DFT results

Q: What does r2SCAN+rVV10 give for the band of the antisymmetric C-H stretch of CH2 bonded to C and Si (mixed with the antisymmetric C-H stretch of CH2 bonded to two C; one mode per cell) at the reacting site after the step O-H* + Si(nPr)Cl3 → O-Si(nPr)Cl2* + HCl on α-cristobalite SiO₂(101) slab bearing 4.9 single silanols (≡Si-OH) per square nanometer of surface (simulation cell of 1.6 nm²) (remark: not checked against measurements; the product may have lower forms)?
A: The infrared intensity (per cell, field normal to the surface) is 0.5 km/mol.

Task: estimate the rev-vdW-DF2 result for the band of the N-H stretch of NH bonded to two Si (2 modes per cell) on a-Si₃N₄ with 4.3 NH₂ sites/nm² and 4.3 NH sites/nm² (simulation cell of 1.2 nm²) (remark: not checked against measurements; one small patch, and a learned potential made the glass).
Answer: infrared intensity (per cell, field normal to the surface) 4.6 km/mol

Q: What does DFT-PBEsol give for the band of the antisymmetric Al-C stretch of CH3 bonded to Al (mixed with the rock of CH3 bonded to Al; one mode per cell) at the reacting site after the step Si-H* + AlMe3 → Si-AlMe2* + CH4 on Si(100)-(2×1)-H phase with all dimers doubly occupied as H–Si–Si–H (simulation cell of 1.2 nm²) (remark: not checked against measurements; the product may have lower forms; rough, from few k-points)?
A: The infrared intensity (per cell, summed over both in-plane directions) is 100 km/mol.

Q: What does DFT-PBEsol give for the band of the rock of CH2 bonded to C and N (mixed with the rock of CH3 bonded to C; rock of CH3 bonded to N; the higher in wavenumber of 2 such; 2 modes per cell) at the reacting site after the step O-H* + Hf(NEtMe)4 → O-Hf(NEtMe)3* + HNEtMe on OH/H-terminated Ge(100)-(2×1) (one of each per dimer, all OH on the same side of the dimer row) (simulation cell of 1.3 nm²) (remark: not checked against measurements; the product may have lower forms)?
A: The infrared intensity (per cell, field normal to the surface) is 2.8 km/mol.

Q: What does r2SCAN+rVV10 give for the band of the Hf-O stretch of OH bonded to Hf (one mode per cell) at the reacting site before the step O-H* + MoO2Cl2 → O-MoO2Cl* + HCl on OH-covered monoclinic HfO₂(1̄11) (2.3 terminal OH nm⁻², 2.3 bridging OH nm⁻²) (simulation cell of 1.3 nm²) (remark: not checked against measurements; less sure, as it couples to atoms that were held)?
A: The infrared intensity (per cell, field normal to the surface) is 26 km/mol.

Q: What does DFT-PBEsol give for the band of the O-H stretch of hydrogen-bonded OH bonded to two La (one mode per cell) on hexagonal La₂O₃(0001) hydroxylated to 10.0 OH groups per nm² (simulation cell of 1.2 nm²) (remark: not checked against measurements; one of several forms of this termination)?
A: The infrared intensity (per cell, field normal to the surface) is 8.2 km/mol.

Task: estimate the DFT-PBEsol result for the band of the bend of OH bonded to two Al and Hf (the lower in wavenumber of 2 such; 2 modes per cell) at the reacting site after the step O-H* + HfCl4 → O-HfCl3* + HCl on hydroxyl-terminated α-Al₂O₃(0001) (15.3 μ-OH/nm²) (simulation cell of 1.4 nm²) (remark: not checked against measurements; the product may have lower forms; rough, from few k-points).
Answer: infrared intensity (per cell, summed over both in-plane directions) 750 km/mol

Task: estimate the DFT-PBEsol result for the band of the bend of GaH bonded to three N (9 modes per cell) on GaN(0001), with H on three in four of the top Ga atoms (1.0 nm² cell) (remark: not checked against measurements; the slab has an unscreened polarization field).
Answer: infrared intensity (per cell, field normal to the surface) 0.0 km/mol

Task: estimate the DFT-PBEsol result for the band of the skeletal bend at C bonded to two C and N (mixed with the skeletal bend at CH bonded to two C and Ru; the 2nd highest in wavenumber of 3 such; one mode per cell) at the reacting site after the step aniline → NHPh* + H* (aniline dissociates at a bond to H) on Ru(0001) with no preadsorbed species (simulation cell of 1.0 nm²) (remark: not checked against measurements; the product may have lower forms).
Answer: infrared intensity (per cell, field normal to the surface) 0.2 km/mol

Q: What does rev-vdW-DF2 give for the band of the symmetric N-H stretch of NH2 bonded to Al (one mode per cell) at the reacting site after the step N-H* + Hf(NEtMe)4 → N-Hf(NEtMe)3* + HNEtMe on AlN(10-10), with one NH2 on each top Al and one H on each top N (0.9 nm² cell) (remark: not checked against measurements; the product may have lower forms)?
A: The infrared intensity (per cell, field normal to the surface) is 5.7 km/mol.